Simulation summary

With PBEsol, we obtain for GaAlN2 (P3m1) (+2% uniaxial strain along [0001]) a static dielectric constant ε$_0$ of 9.6.